Simulation summary

r2SCAN predicts that Pca2₁ Hf0.25Zr0.75O2 with 6.25% Ba on cation sites, compensated by vacancies on 3.12% of O sites (stress-free, Zr23Hf7Ba2O62 SQS supercell, one configuration) (remark: not checked against measurements) has a K_VRH of 175 GPa and a G_VRH of 91 GPa.

r2SCAN+rVV10 predicts that a single W adatom on Pt(111) (remark: this method missed its lab check on barriers; the program warned about an electronic state) has a minimum activation energy for surface diffusion by hopping of 0.420 eV and an adatom–surface atom exchange barrier, E_ex of 0.967 eV.

HSE06 gives O vacancy near the amorphous HfO2/amorphous InGaZnO4 interface (interface 2, depth 5.2 Å into a-InGaZnO4, CN(Ga) = 1, CN(In) = 2) (remark: one site in one model; a metastable level; the glass itself may hold the carrier; includes a wider rearrangement of the stack; not converged with the cell's size; this method missed its lab check; includes rebonding) a vertical transition level relative to the a-InGaZnO4 valence band maximum, q = +1 → 0 of 3.22 eV, a Franck-Condon relaxation energy in charge state 0 after the vertical transition from +1 of 1.33 eV, a vertical transition level relative to the a-InGaZnO4 valence band maximum, q = 0 → +1 of 0.56 eV, a Franck-Condon relaxation energy in charge state +1 after the vertical transition from 0 of 1.33 eV and a configuration coordinate displacement ΔQ for the +1/0 transition of 18.2 amu^½ Å.

r2SCAN predicts that a silicon–nitrogen divacancy in β-Si3N4 (P6_3/m, No. 176) (on N bonded to 3 Si at 1.74 Å on average, magnetization 1 μB per cell at charge 0 and 0 μB per cell at charge -1, not the lowest-energy form at charge 0) (remark: this method missed its lab check) has an acceptor level (0/-) above E_v of 0.65 eV and an acceptor level (0/-) below E_c of 4.34 eV.

DD-PBE0 on HSE06 geometries gives antisite nitrogen on the oxygen sublattice in Si2N2O (Cmc2_1, No. 36) (charge 0, spin 1/2, about Cs symmetry, nucleus: Si with 1 O at 1.62 Å and 3 N at 1.72 to 1.73 Å, 3.87 Å from the atom with the most spin, mean of 2 alike) a N↑ − N↓ in the atom's Voronoi cell of 0.000 electrons.

r2SCAN predicts that an O atom (bonded to 2 Ga and 1 Zn at 1.79 to 2.08 Å) in non-crystalline In–Ga–Zn oxide with [In]:[Ga]:[Zn] = 1:3:2 (defect-free quenched configuration #1) (remark: such values missed their lab check; a learned potential made the glass) has a ¹⁷O quadrupolar coupling constant C_Q of 4.77 MHz and an electric field gradient asymmetry parameter of 0.59.

HSE06 on r2SCAN geometries predicts that a Ga atom (neighbours O at 1.80, 1.84 and 1.93 Å; H at 1.60 Å; nearest metal Zn at 2.95 Å; 1.6 Å from the defect) at interstitial H (charge -1; as H on metal; nearest metals Ga at 1.6 Å, Zn at 1.9 Å, Zn at 2.6 Å, Ga at 2.7 Å and Ga at 3.1 Å) in non-crystalline In–Ga–Zn oxide with [In]:[Ga]:[Zn] = 1:3:6 (remark: such values missed their lab check; a learned potential made the glass; usually not the lowest form at this charge) has a nuclear quadrupole coupling constant C_Q of ⁷¹Ga of -22.7 MHz and an electric field gradient asymmetry parameter of 0.63.

HSE06 gives an O vacancy with 2 N in place of 2 O beside it near the interface of amorphous SiO2 on amorphous InGaZnO4 (1.3 Å into the amorphous InGaZnO4 from interface 1) (remark: one site in one model; this method missed its lab check) a 69Ga isotropic hyperfine interaction at the main spin-bearing atom, charge state -1 of 2155.5 MHz.

HSE06 predicts that B on Si's site next to Pt on Si's site in diamond cubic Si (Fd-3m) (charge 0, spin 1/2, about C3v symmetry, nucleus: Si with 4 Si at 2.35 to 2.38 Å, 7.83 Å from the atom with the most spin, mean of 3 alike) (remark: the isotropic part lacks core polarization) has an isotropic hyperfine constant a(²⁹Si) of -4.79 MHz and an anisotropic ²⁹Si hyperfine constant b (A∥ = a + 2b) of -1.28 MHz.

HSE06-D3(BJ)//r2SCAN+rVV10 predicts that the reaction Hf* + 4 Cl* + 2 H(Me2amd)(g) → Hf vacancy + HfCl2(Me2amd)2(g) + 2 HCl(g) (Me2amd = N,N'-dimethylacetamidinate) at a top Hf atom (originally bonded to 4 O and 3 Cl) on chlorinated monoclinic HfO2(-111), with 9.2 Cl per nm² (1.31 nm² cell) (remark: r2SCAN+rVV10 missed its lab check on which materials etch; includes the strain of a crowded layer; may include a rearrangement of the surface) has an overall ΔE per removed atom of 1.95 eV.

r2SCAN+rVV10 gives Ge-substituted Hf0.5Zr0.5O2 with the tetragonal P42/nmc structure and an Ge cation fraction of 6.25% (polar-phase (111) in-plane lattice, ε_∥ = -2%, this phase in its lowest-energy epitaxial orientation, single quasirandom Hf15Zr15Ge2O64 supercell) (remark: this method missed its lab check; the tetragonal cell is distorted, and is tetragonal only on average) a tr(ε^S)/3 (static, relative) of 31.8, a static κ normal to the film at fixed strain, fourfold axis about 55° off the film normal of 34.8, a smallest principal component of the clamped static dielectric tensor of 18.6, an intermediate principal static dielectric constant at constant strain of 34.2 and a highest principal static k value at fixed strain of 42.6.

rev-vdW-DF2 predicts that the SiF3 adsorbate on the Si/Ti-terminated Ti5Si3(0001) facet (remark: this method missed its lab check; the program warned about an electronic state) has a reaction energy to form it from the gases HF, SiH4 and H2 of -5.49 eV.

harmonic transition-state theory on r2SCAN+rVV10//rev-vdW-DF2 predicts that the reaction cyclo[C(C)CCHC(CC)CHCH]* → CCHC(CC)CHCHCC* on Ru(0001) precovered with 9.8 O per nm² (cell cross-section 1.02 nm^2) (remark: the same calculation in rev-vdW-DF2 missed its lab check on clean surfaces' barriers; the layer rearranges into a higher form than its reference, and a lower one may exist) has a log10(k_1/s⁻¹), forward step, T = 200 °C of 0.8, a log10(k_1/s⁻¹), forward step, T = 300 °C of 3.1 and a log10(k_1/s⁻¹), forward step, T = 400 °C of 4.8.

PBEsol on rescaled r2SCAN geometries gives a free-standing 0.24 nm thick (111) film of Ag (Fm-3m) (1 atomic layer) a Fermi-level DOS per atom of 0.251 states/(eV atom).

DD-PBE0 gives substitutional N at the O site in a-InGaZnO with In:Ga:Zn = 2:1:2 (O site, first shell in the undefected cell: 2 Zn at 2.03, 2.08 Å + 2 In at 2.11, 2.25 Å) (remark: a learned potential made the glass; not checked against measurements, and a related check on crystals missed; a single hole may be bound too weakly; one site in one model) a donor level (+/0) below E_c of 1.04 eV, an acceptor level (0/-) below E_c of 1.08 eV, a donor level (+/0) above E_v of 2.18 eV and an acceptor level (0/-) above E_v of 2.13 eV.

HSE06 + one-dimensional multiphonon theory predicts that a substitutional ruthenium impurity at the aluminum site in AlN (spin magnetic moments of 2 and 3 μB in charge states -1 and -2, respectively) (remark: the spin is unsure; a lower electronic state was found; the carrier changes its orbital on the way; other routes probably dominate; such values missed their lab check badly, and real capture can be far faster) has a direct nonradiative multiphonon electron capture cross section at T = 300 K, initial charge state -1 of 7e-21 cm², a direct nonradiative multiphonon electron capture cross section at T = 150 K, initial charge state -1 of 1.5e-21 cm², a direct nonradiative multiphonon electron capture cross section at T = 450 K, initial charge state -1 of 1.3e-20 cm², a C_n (300 K, direct multiphonon capture, defect charge q = -1 before capture) of 1.5e-13 cm³/s and an E_a of the electron capture cross section around 300 K, defect initially in charge state -1 of 0.05 eV.